Computed values

RPBE gives the asymmetric 61.9° grain boundary (1 -5 5)/(-7 -1 1) (Σ17) in fluorite NiSi2 (remark: not checked against measurements) a grain boundary energy per unit area of 0.7 J m-2. RPBE predicts that the 60-degree asymmetric boundary where the (-9 3 4) face of one C11b WSi2 grain meets the (-5 -1 20) face of another (remark: not checked against measurements) has a grain boundary energy per unit area of 1.44 J m-2. DFT (r2SCAN) predicts that the asymmetric 21.8° grain boundary (1 -5 3)/(1 -17 5) (Σ21) in fcc Al (remark: not checked against measurements; sensitive to the k-points) has a grain boundary energy per unit area of 0.57 J m-2. DFT (r2SCAN) gives the Σ3 (110) twist grain boundary in fcc Ir (remark: this method missed its lab check) a grain boundary energy per unit area of 1.29 J m-2 and an area-normalized excess volume of 0.35 angstrom.